{"formula": "rhombohedral AlLaAg2", "sg": "R-3m", "xc": "PET-OMAD-S (machine-learned potential)", "C44 [GPa]": 23.21, "Hill-averaged Poisson ratio": 0.332, "polycrystalline longitudinal elastic wave velocity vl [km s⁻¹]": 3.720, "speed of sound (shear waves, polycrystal) [km s⁻¹]": 1.867, "Debye temperature from elastic constants [K]": 221.9}
{"formula": "tetragonal ZnSiSb2", "sg": "I-42d", "xc": "PET-OMAD-S (machine-learned potential)", "C44 [GPa]": 40.07, "Hill-averaged Poisson ratio": 0.254, "polycrystalline longitudinal elastic wave velocity vl [km s⁻¹]": 4.228, "speed of sound (shear waves, polycrystal) [km s⁻¹]": 2.428, "Debye temperature from elastic constants [K]": 267.4}
{"formula": "rhombohedral Al5PBi2Sb2", "sg": "R3m", "xc": "DFT-PBEsol", "C44 [GPa]": 24.07, "Hill-averaged Poisson ratio": 0.281, "polycrystalline longitudinal elastic wave velocity vl [km s⁻¹]": 4.277, "speed of sound (shear waves, polycrystal) [km s⁻¹]": 2.361, "Debye temperature from elastic constants [K]": 256.9}
{"formula": "BaZnTiSe4", "sg": "P4/nbm", "xc": "SevenNet-0 (machine-learned potential)", "C44 [GPa]": 9.39, "Hill-averaged Poisson ratio": 0.298, "polycrystalline longitudinal elastic wave velocity vl [km s⁻¹]": 2.767, "speed of sound (shear waves, polycrystal) [km s⁻¹]": 1.483, "Debye temperature from elastic constants [K]": 158.3}
{"formula": "hexagonal Ti3Pt2NiGa3", "sg": "P-62m", "xc": "PET-OMat-S (machine-learned potential)", "C44 [GPa]": 96.55, "Hill-averaged Poisson ratio": 0.297, "polycrystalline longitudinal elastic wave velocity vl [km s⁻¹]": 4.936, "speed of sound (shear waves, polycrystal) [km s⁻¹]": 2.651, "Debye temperature from elastic constants [K]": 355.4}
{"formula": "cubic AuGaSn", "sg": "F-43m", "xc": "DFT-PBEsol", "C44 [GPa]": 12.38, "Hill-averaged Poisson ratio": 0.424, "polycrystalline longitudinal elastic wave velocity vl [km s⁻¹]": 3.153, "speed of sound (shear waves, polycrystal) [km s⁻¹]": 1.147, "Debye temperature from elastic constants [K]": 138.8}
{"formula": "tetragonal Au5GeSb", "sg": "P4/mmm", "xc": "MACE-MPA-0 (machine-learned potential)", "C44 [GPa]": 13.92, "Hill-averaged Poisson ratio": 0.459, "polycrystalline longitudinal elastic wave velocity vl [km s⁻¹]": 2.752, "speed of sound (shear waves, polycrystal) [km s⁻¹]": 0.761, "Debye temperature from elastic constants [K]": 95.25}
{"formula": "In4Al3P4Sb3", "sg": "R3m", "xc": "PET-MAD-S 1.6 (machine-learned potential)", "C44 [GPa]": 24.41, "Hill-averaged Poisson ratio": 0.292, "empirically estimated Vickers hardness [GPa]": 4.226, "polycrystalline longitudinal elastic wave velocity vl [km s⁻¹]": 4.603, "speed of sound (shear waves, polycrystal) [km s⁻¹]": 2.493, "Debye temperature from elastic constants [K]": 275.7}
{"formula": "TiIrRhIn", "sg": "I-4m2", "xc": "MACE-MPA-0 (machine-learned potential)", "C44 [GPa]": 88.94, "Hill-averaged Poisson ratio": 0.323, "polycrystalline longitudinal elastic wave velocity vl [km s⁻¹]": 5.031, "speed of sound (shear waves, polycrystal) [km s⁻¹]": 2.575, "Debye temperature from elastic constants [K]": 341.3}
{"formula": "rhombohedral CaAl2P2", "sg": "R-3m", "xc": "PET-OMAD-S (machine-learned potential)", "C44 [GPa]": 40.64, "Hill-averaged Poisson ratio": 0.230, "polycrystalline longitudinal elastic wave velocity vl [km s⁻¹]": 7.184, "speed of sound (shear waves, polycrystal) [km s⁻¹]": 4.256, "Debye temperature from elastic constants [K]": 509.2}
{"formula": "tetragonal BeZn4Se5", "sg": "I-4m2", "xc": "PET-MAD-S 1.6 (machine-learned potential)", "C44 [GPa]": 44.35, "Hill-averaged Poisson ratio": 0.275, "polycrystalline longitudinal elastic wave velocity vl [km s⁻¹]": 4.590, "speed of sound (shear waves, polycrystal) [km s⁻¹]": 2.558, "Debye temperature from elastic constants [K]": 304.6}
{"formula": "Ti2AgZn", "sg": "I4/mmm", "xc": "DFT-PBEsol", "C44 [GPa]": 87.11, "ħω_p (directional average) [eV]": 5.670, "ħω_p,ab [eV]": 6.234, "Drude ħω_p (c-axis component) [eV]": 4.328, "bulk resistivity × MFP, directional mean [10⁻¹⁶ Ω m²]": 6.626, "basal-plane resistivity scaling figure of merit (ρ0λ) [10⁻¹⁶ Ω m²]": 5.318}
{"formula": "rhombohedral NiAuCu2", "sg": "R3m", "xc": "PET-OMat-S (machine-learned potential)", "C44 [GPa]": 43.77, "Hill-averaged Poisson ratio": 0.363, "polycrystalline longitudinal elastic wave velocity vl [km s⁻¹]": 4.231, "speed of sound (shear waves, polycrystal) [km s⁻¹]": 1.960, "Debye temperature from elastic constants [K]": 277.1}
{"formula": "Li3ScAs2", "sg": "P-3m1", "xc": "DFT-HSE06", "C44 [GPa]": 52.02, "Hill-averaged Poisson ratio": 0.178, "polycrystalline longitudinal elastic wave velocity vl [km s⁻¹]": 5.882, "speed of sound (shear waves, polycrystal) [km s⁻¹]": 3.681, "Debye temperature from elastic constants [K]": 480.5}
{"formula": "scheelite-type BaWO4", "sg": "I41/a", "xc": "PET-OMAD-S (machine-learned potential)", "C44 [GPa]": 26.13, "Hill-averaged Poisson ratio": 0.321, "polycrystalline longitudinal elastic wave velocity vl [km s⁻¹]": 3.795, "speed of sound (shear waves, polycrystal) [km s⁻¹]": 1.950, "Debye temperature from elastic constants [K]": 255.2}
{"formula": "MoNi3Al2", "sg": "P4/mmm", "xc": "PET-OMat-S (machine-learned potential)", "C44 [GPa]": 136.7, "Hill-averaged Poisson ratio": 0.344, "polycrystalline longitudinal elastic wave velocity vl [km s⁻¹]": 5.993, "speed of sound (shear waves, polycrystal) [km s⁻¹]": 2.920, "Debye temperature from elastic constants [K]": 422.3}